Computed values

PBEsol+DMFT run on CrSnO2 (space group R-3m), S substituting for O, 1 in 14 finished: largest lasting moment of a d shell in the paramagnet = 2.961 μB, largest instantaneous moment of a d shell = 3.116 μB
PBEsol+DMFT run on TiCo5Al4 (space group P4/mmm), (101) surface, 5.6 Å film finished: largest lasting moment of a d shell in the paramagnet = 0.948 μB, largest instantaneous moment of a d shell = 1.608 μB, mass enhancement of the quasiparticles = 1.928